* LiCu₂P₂ (space group I4/mmm), ε_[001] = +2.4%, uniaxial: PBE (remark: doubtful) uniaxial stress σ (positive in tension) 3.448 GPa
* In2Ga2AlAs5 (space group Cm), +1.5% uniaxial strain along [001], other dimensions held: GFN1-xTB (tight binding) uniaxial stress σ (positive in tension) 1.155 GPa